{"compound": "KSmSe2", "space_group": "R-3m", "method": "DFT (PBEsol)", "formation enthalpy [eV/atom]": -1.6}
{"compound": "MnP2PdZr4", "space_group": "Pm, monoclinic", "method": "DFT-LDA", "magnetic moment per atom [μ_B/atom]": 0.2}
{"compound": "NiAg8In5", "space_group": "Amm2", "method": "DFT (PBEsol)", "formation enthalpy [eV/atom]": 0.0}
{"compound": "Mg4ZrTiFe2Rh8", "space_group": "I4/mmm", "method": "PET-OMat-S (machine-learned potential)", "formation enthalpy [eV/atom]": -0.5}
{"compound": "SrCa2TeN4", "space_group": "Pmn21", "method": "HSE06 hybrid DFT", "volume per atom [Å3/atom]": 18}
{"compound": "sodium metaantimonite (NaSbO2)", "space_group": "C2/c, monoclinic", "method": "r2SCAN meta-GGA", "remark": "doubtful: it includes the strain energy of another functional's geometry", "formation enthalpy [eV/atom]": -1.6}
{"compound": "In2Ni6SbSn", "space_group": "P-6m2, hexagonal", "method": "DFT (PBEsol)", "D(E) averaged from about 0.2 eV below to about 0.2 eV above E_F [states/eV per atom]": 0.584}
{"compound": "Ba6Mo2N6O", "space_group": "R-3, rhombohedral", "method": "PET-OMat-S (machine-learned potential)", "remark": "without LO-TO splitting", "highest optical phonon frequency at Γ [cm^-1]": 799}
{"compound": "Hf2ZrSn2Se10", "space_group": "P-3m1", "system": "-1% biaxial strain in the (0001) plane", "method": "HSE06+D3", "volume per atom [Å3/atom]": 26}
{"compound": "ReSTe", "space_group": "P63mc, hexagonal", "method": "r²SCAN+D3(BJ)", "elastic stiffness coefficient c33 [GPa]": 58.67, "elastic stiffness coefficient c44 [GPa]": 16.73, "Poisson's ratio (Hill)": 0.269}
{"compound": "tungstia (WO3)", "space_group": "P-421m, tetragonal", "system": "uniaxial [001] strain of -2.4%", "method": "PET-OMat-S (machine-learned potential)", "remark": "doubtful", "strain energy [meV per atom]": 14.70, "uniaxial stress (+ tensile, − compressive) [GPa]": -13.18}
{"compound": "Te4Ti5", "space_group": "I4/m, tetragonal", "system": "-0.8% equibiaxial strain in (100)", "method": "r2SCAN meta-GGA", "c [Å]": 3.727, "mass per unit volume [g/cc]": 6.417, "average nearest-neighbor distance [Å]": 2.792, "min. Ti–1NN distance [Å]": 2.774, "maximum first-shell bond length around titanium [Å]": 2.964, "lattice strain perpendicular to the (100) planes [%]": 0.933, "lab value": "unstrained Te4Ti5 (tetragonal, I4/m): a = 10.164, c = 3.772 Å"}
{"compound": "ordered Ba0.75Sr0.25Mg", "space_group": "P4/mmm, tetragonal", "system": "+3% strain along the [001] axis, no transverse cell relaxation", "method": "HSE12s", "calculated bandgap [eV]": 0.0}
{"compound": "W3MoSi8", "space_group": "Cmmm", "method": "r2SCAN meta-GGA", "maximum first-shell bond length around silicon [Å]": 2.631}
{"compound": "ordered Cs0.5K2.5As", "space_group": "P3m1, trigonal", "method": "DFT (PBEsol)", "elastic stiffness coefficient c44 [GPa]": 4.86, "Poisson's ratio (Hill)": 0.316, "speed of sound (longitudinal, polycrystalline) [km/s]": 2.854, "shear sound speed (polycrystalline) [km/s]": 1.482, "Debye temperature Θ_D from the average sound velocity [K]": 146.6}
{"compound": "AgIn5", "space_group": "Cmmm, orthorhombic", "method": "DFT (PBEsol)", "volume per atom [Å3/atom]": 24}